DFT results

Q: What does r2SCAN+rVV10 give for the band of the antisymmetric N-H stretch of NH2 bonded to Mo (one mode per cell) at the reacting site after the step N-MoCl4* + NH3 → N-MoCl3(NH2)* + HCl (earlier: MoCl5 binds at N-H and loses Cl as HCl; one surface proton had also moved) on β-Si3N4(0001) with 6.0 NH2/nm² and 6.0 NH/nm² (1.5 nm² surface cell) (remark: not checked against measurements; the product may have lower forms)?
A: The per-cell infrared absorption intensity for light polarized normal to the surface is 0.0 km/mol.

Task: estimate the rev-vdW-DF2 result for the band of the symmetric C-H stretch of CH3 bonded to Si (3 modes per cell) at the reacting site after the step O-H* + SiMe3Cl → O-SiMe3* + HCl on α-Al2O3(0001) (hydroxylated, bridging OH: 15.3 nm⁻²) (1.4 nm² surface cell) (remark: not checked against measurements; the product may have lower forms).
Answer: per-cell infrared absorption intensity for light polarized normal to the surface 8.7 km/mol

Q: What does rev-vdW-DF2 give for the band of the Si-O stretch of O bonded to Hf and Si (mixed with the antisymmetric Hf-O stretch of O bonded to Hf and Si; the 2nd highest in wavenumber of 3 such; one mode per cell) at the reacting site after the step O-H* + (O)2HfCl2* → (O)3HfCl* + HCl (earlier: HfCl4 binds at O-H and loses Cl as HCl, then the grafted group loses Cl as HCl to another O-H) on a-SiO2 (4.1 OH/nm²) (1.5 nm² surface cell) (remark: not checked against measurements; one small patch, and a learned potential made the glass; the product may have lower forms)?
A: The per-cell infrared absorption intensity for light polarized normal to the surface is 5.5 km/mol.

Task: estimate the GGA-PBEsol result for the band of the umbrella of SiH3 bonded to Si (one mode per cell) at the reacting site after the step Si2H6(g) → Si2H5* + H* (at the two atoms of one dimer (bare Si and bare Si)) on Si(001)-(2×1) slab with the remaining surface sites passivated by hydrogen (2.4 nm² surface cell) (remark: not checked against measurements; the product may have lower forms; rough, from few k-points).
Answer: integrated IR absorption intensity per cell, summed over both in-plane polarisations 300 km/mol

Q: What does r2SCAN+rVV10 give for the band of the in-plane vibration of H bonded to three Ru (4 modes per cell) at the reacting site after the step H2 → H* + H* (H2 dissociates at a bond to H) on Ru(0001) (clean) (1.0 nm² surface cell) (remark: not checked against measurements; the product may have lower forms)?
A: The per-cell infrared absorption intensity for light polarized normal to the surface is 0.0 km/mol.

Task: estimate the GGA-PBEsol result for the band of the rock of CH3 bonded to Si (mixed with the antisymmetric Si-C stretch of CH3 bonded to Si; the 3rd highest in wavenumber of 3 such; 3 modes per cell) at the reacting site after the step O-H* + SiMe3(NMe2) → O-SiMe3* + HNMe2 on Ge(100)-(2×1), with one OH and one H on each dimer, and every OH on the same side of the row (1.3 nm² cell) (remark: not checked against measurements; the product may have lower forms; rough, from few k-points).
Answer: integrated IR absorption intensity per cell, summed over both in-plane polarisations 5.0 km/mol

Q: What does GGA-PBEsol give for the band of the free O-H stretch of hydrogen-bonded OH2 bonded to Hf (3 modes per cell) on hydroxylated (-111) face of monoclinic-phase HfO2 with singly coordinated OH at 2.3 nm⁻², bridging OH at 2.3 nm⁻² and molecular H2O at 2.3 nm⁻² (1.3 nm² surface cell) (remark: not checked against measurements)?
A: The per-cell infrared absorption intensity for light polarized normal to the surface is 0.3 km/mol.

Task: estimate the GGA-PBEsol result for the band of the bend of SiH bonded to Ge and two Si (2 modes per cell) at the reacting site after the step SiH4(g) → SiH3* + H* (at the two atoms of one dimer (bare Si and bare Si)) on clean Si0.75Ge0.25(001)-2×1 (2.4 nm² surface cell) (remark: not checked against measurements; the product may have lower forms; rough, from few k-points).
Answer: integrated IR absorption intensity per cell, summed over both in-plane polarisations 530 km/mol